{"formula": "Sc4Mn5RuSn2", "sg": "C2/m", "xc": "HISS", "theoretical energy band gap [eV]": 0.0}
{"formula": "AgBiF4", "sg": "I41/amd", "case": "+2.4% biaxial strain in the (001) plane, other dimensions held", "xc": "CAM-B3LYP", "theoretical energy band gap [eV]": 8.1}
{"formula": "KRbNa2Cd2Te4", "sg": "C222", "xc": "r2SCAN+D3(BJ)", "theoretical energy band gap [eV]": 1.6}
{"formula": "Ti4Mn", "sg": "I4/m", "case": "on the lattice of Ti4Mo", "xc": "r2SCAN", "theoretical energy band gap [eV]": 0.0}